First-principles data

rhombohedral GaZrCN [R3m] by GGA-PBEsol -> lowest optical phonon at the zone centre (negative if imaginary) 96.60 cm⁻¹